IrPt [R-3m, no. 166] by TPSS => calculated band gap 0.00 eV
InAl5As3P3 [P3m1], -3% biaxial strain in the (0001) plane, other dimensions held by r²SCAN (remark: without LO-TO splitting) => highest zone-center phonon frequency 489 cm⁻¹
SnPb3Ge4Si4 [P1, no. 1] by WC => density of states within about 0.4 eV of the Fermi level 0.122 states/eV per atom
SrLaCo2N2 [P-4m2] by TPSS => density of states within about 0.2 eV of the Fermi level 0.514 states/eV per atom
rock-salt magnesium selenide, -3% strain along [111], no Poisson relaxation by r²SCAN => lowest optical phonon at the zone centre (negative if imaginary) 200.1 cm⁻¹
Al5P3As2 [I-4m2, no. 119] by r²SCAN => volume 21.5 Å³ per atom
Ti2MoAl [P42/mmc, no. 131] by PET-OMAD-S (machine-learned potential) => shear modulus (Hill average) 60.21 GPa, Young's modulus (Hill average) 157.9 GPa, elastic constant C11 226.4 GPa, elastic constant C12 97.76 GPa, elastic constant C13 87.67 GPa, elastic constant C33 258.7 GPa
NaTlIn2Cl4 [P2/m, no. 10] by evGW0@r2SCAN => calculated smallest direct gap 2.994 eV